Y3ZrIr4 in P4/mmm by r2SCAN meta-GGA → yttrium 4d density of states at the Fermi energy per eV per yttrium atom 0.19, zirconium 4d density of states at the Fermi energy per eV per zirconium atom 0.45, iridium 5d density of states at the Fermi energy per eV per iridium atom 0.41
Sc6Al2C in Fm-3m by r2SCAN meta-GGA → scandium 3d density of states at the Fermi energy per eV per scandium atom 1.13, aluminum 3p density of states at the Fermi energy per eV per aluminum atom 0.18, carbon 2p density of states at the Fermi energy per eV per carbon atom 0.072
A15 V3Co by r2SCAN meta-GGA → vanadium 3d density of states at the Fermi energy per eV per vanadium atom 0.45, cobalt 3d density of states at the Fermi energy per eV per cobalt atom 0.48
CaNiCuGa in R3m by r2SCAN meta-GGA → calcium 3d density of states at the Fermi energy per eV per calcium atom 0.25, nickel 3d density of states at the Fermi energy per eV per nickel atom 0.52, copper 3d density of states at the Fermi energy per eV per copper atom 0.11, gallium 4s density of states at the Fermi energy per eV per gallium atom 0.038, gallium 4p density of states at the Fermi energy per eV per gallium atom 0.61
NiRhCu14 in Amm2 by r2SCAN meta-GGA → nickel 3d density of states at the Fermi energy per eV per nickel atom 1.29, rhodium 4d density of states at the Fermi energy per eV per rhodium atom 1.17, copper 3d density of states at the Fermi energy per eV per copper atom 0.13
Fe2Pd8Ag in C2/m by r2SCAN meta-GGA → iron 3d density of states at the Fermi energy per eV per iron atom 0.82, palladium 4d density of states at the Fermi energy per eV per palladium atom 0.43, silver 4d density of states at the Fermi energy per eV per silver atom 0.096
Y2PtGe in P21/m by r2SCAN meta-GGA → yttrium 4d density of states at the Fermi energy per eV per yttrium atom 0.17, platinum 5d density of states at the Fermi energy per eV per platinum atom 0.067, germanium 4s density of states at the Fermi energy per eV per germanium atom 0.006, germanium 4p density of states at the Fermi energy per eV per germanium atom 0.22
Mg3Rh4Sb in R-3m by r2SCAN meta-GGA → rhodium 4d density of states at the Fermi energy per eV per rhodium atom 0.31, antimony 5s density of states at the Fermi energy per eV per antimony atom 0.022, antimony 5p density of states at the Fermi energy per eV per antimony atom 0.17
SrMg5Au2 in Immm by r2SCAN meta-GGA → strontium 4d density of states at the Fermi energy per eV per strontium atom 0.91, gold 5d density of states at the Fermi energy per eV per gold atom 0.044
MnRh6Al5 in Cmmm by r2SCAN meta-GGA → manganese 3d density of states at the Fermi energy per eV per manganese atom 0.15, rhodium 4d density of states at the Fermi energy per eV per rhodium atom 0.17, aluminum 3p density of states at the Fermi energy per eV per aluminum atom 0.089
InRh3Te5 in P2/m by r2SCAN meta-GGA → indium 5s density of states at the Fermi energy per eV per indium atom 0.034, indium 5p density of states at the Fermi energy per eV per indium atom 0.19, rhodium 4d density of states at the Fermi energy per eV per rhodium atom 0.50, tellurium 5s density of states at the Fermi energy per eV per tellurium atom 0.059, tellurium 5p density of states at the Fermi energy per eV per tellurium atom 0.28
Mg4PdGa3 in P4/mmm by r2SCAN meta-GGA → palladium 4d density of states at the Fermi energy per eV per palladium atom 0.18, gallium 4s density of states at the Fermi energy per eV per gallium atom 0.12, gallium 4p density of states at the Fermi energy per eV per gallium atom 0.50